With PBEsol ΔSCF on r²SCAN+rVV10 geometries, we obtain for a surface Cu atom (bonded to 9 Cu, and to N and Co of the adsorbate; 0.1 Å below the adsorbate-free surface's top heavy atom) beside intact adsorbed Co(CO)3(NO) on clean (111) surface of copper (coverage 1.14 × 10¹⁴ cm⁻²) (remark: its lab check passed, but had no case like this) a core-level Cu 2p3/2 binding energy (from the Fermi level, calibrated to one measured line) of 932.98 eV and a core-level Cu 2p3/2 binding-energy shift (relative to the substrate's own line) of 0.17 eV.